Simulation summary

According to MACE-MPA-0 (machine-learned potential), Pb3SnSSe3 (Cm) has a bulk modulus B_0 of 44 GPa.

According to r2SCAN meta-GGA, the Cd-Mn-Pt compound Cd5MnPt6 (Immm) has a bulk modulus B_0 of 160 GPa.

According to PET-MAD-S 1.6+D3(BJ) (machine-learned potential), Fr2HfH6 (P-3m1) has a bulk modulus B_0 of 13 GPa.

According to EAM (force field), the Ta-Au-Cu compound TaAu2Cu (P4/mmm) (remark: doubtful: it relaxed to a cell whose proportions differ from the given one's by over 8%) has a bulk modulus B_0 of 123 GPa.